Simulation summary

crystal  space group  functional  remark  result
NaCl(100) [Fm-3m]/Ba2ZnO3(001) [C2/c] interface, coincidence cell 2  -  r²SCAN+rVV10  -  interface separation energy 0.419 J/m^2; shortest nearest-neighbour distance across the interface 2.24 angstrom; interfacial dipole shift 0.593 eV
YOF(0001) [R-3m] grown on Pr2O3(0001) [P-3m1]  -  r²SCAN+rVV10 with HSE06 band edges  4f levels left out  VBO (YOF relative to Pr2O3) 0.356 eV; CBO (YOF relative to Pr2O3) 1.82 eV
TiN(001) coating on ZrSiO4(101)  -  r²SCAN+rVV10 with HSE06 band edges  -  barrier height ΦBn 2.31 eV
Mg2Si(110) [Fm-3m] grown on RbI(110) [Fm-3m]  -  r²SCAN+rVV10 with HSE06 band edges  -  VBO (Mg2Si relative to RbI) 3.44 eV; CBO (Mg2Si relative to RbI) -0.630 eV
ZrHf3YCa2LiO12(100) surface  P4_1  r2SCAN meta-GGA  -  E_vac − E_VBM 4.71 eV
V3B2(100) [P4/mbm]/MgSb2O6(001) [P4_2/mnm] interface  -  r²SCAN+rVV10  -  shortest nearest-neighbour distance across the interface 1.80 angstrom; interfacial dipole shift -1.60 eV
Os3Hf2Ge  R-3m  r2SCAN meta-GGA  -  in-plane strain for the best match to a 4H-SiC(0001) substrate without symmetry breaking 0.5 %; smallest commensurate supercell area on 4H-SiC(0001) with strain ≤ 2% 25 Å²; misfit strain for the best simple symmetry-preserving match to 4H-SiC(0001) 0.5 %; epitaxial strain on 4H-SiC(0001) at the optimal simple lattice match 0.5 %
K2O(111) [Fm-3m]/RbO(011) [Immm] interface, coincidence cell 2  -  r²SCAN+rVV10  -  interface separation energy 0.297 J/m^2; shortest nearest-neighbour distance across the interface 2.74 angstrom; interfacial dipole shift 0.0313 eV
In/CdSe(0001)  -  r2SCAN meta-GGA  -  interfacial energy -0.0670 J/m^2
W2C  Pbcn  r2SCAN meta-GGA  the crystal is unstable  reaction exothermicity with solid nickel 0.20 eV per Ni atom
Re/BeTe(001)  -  r²SCAN with HSE06 band edges  this method failed a lab check: a barrier's change between two contacts on one III–V crystal; this method failed a lab check: a barrier's change between two nitrides or other such compounds on Si or Ge  barrier height ΦBn 2.28 eV; barrier height ΦBp 0.132 eV
Pt(111) [Fm-3m]/BaHI(001) [P4/nmm] interface  -  r²SCAN+rVV10  -  shortest nearest-neighbour distance across the interface 2.63 angstrom; interfacial dipole shift 1.03 eV
SnO(001) [P4/nmm]/CuBSe2(101) [I-42d] interface  -  r²SCAN+rVV10  -  interface separation energy 0.559 J/m^2; shortest nearest-neighbour distance across the interface 2.44 angstrom; interfacial dipole shift -0.547 eV
NbTa gate on a-HfSiO4  -  r²SCAN with HSE06 band edges  a learned potential made the glass; doubtful  barrier height ΦBp 4.65 eV
Fm-3m NaCl(100) on Pca21 CoAsS(100), fit 2  -  r²SCAN+rVV10 with HSE06 band edges  -  VBO (NaCl relative to CoAsS) -2.00 eV; CBO (NaCl relative to CoAsS) 2.90 eV
P41212 SiO2(100) on Fm-3m CsF(100)  -  r²SCAN+rVV10 with HSE06 band edges  -  VBO (SiO2 relative to CsF) -0.553 eV; CBO (SiO2 relative to CsF) -0.343 eV